{"compound": "Cu", "space_group": "Fm-3m, No. 225", "system": "solute element Ru at the (111)-oriented free surface, Ru dopant occupying a surface Cu lattice site in the middle of the terrace, one dopant per 7.6 Å step length, non-reconstructed (332) vicinal slab, 11.7 Å terraces, close-packed B-step with a triangular microfacet", "method": "PBEsol", "atomic magnetic moment of ruthenium [Bohr magnetons]": 0.0}
{"compound": "Mo", "space_group": "Im-3m, No. 229", "system": "solute element Ru at the (110)-oriented free surface, stepped (5 4 -1) surface without reconstruction, 11.5 Å terraces, steps parallel to [1-11], one step-edge Mo replaced by Ru every 8.1 Å along the step", "method": "PBEsol", "atomic magnetic moment of ruthenium [Bohr magnetons]": 0.0}
{"compound": "Ti2N", "space_group": "P42/mnm, No. 136", "system": "ruthenium hopping between interstitial positions", "method": "r2SCAN", "Ru magnetic moment at the saddle point [Bohr magnetons]": 0.0, "saddle-point relaxation volume [Å3]": 13.8, "minimum Ru-Ti distance at the transition state [Å]": 2.12, "minimum Ru-N distance at the transition state [Å]": 2.62}
{"compound": "V2AlC", "space_group": "P63/mmc, No. 194", "system": "Ru_C defect", "method": "r2SCAN", "atomic magnetic moment of ruthenium [Bohr magnetons]": 0.0, "defect relaxation volume [Å3]": 19.5, "minimum Ru-V distance [Å]": 2.18, "minimum Ru-Al distance [Å]": 2.70}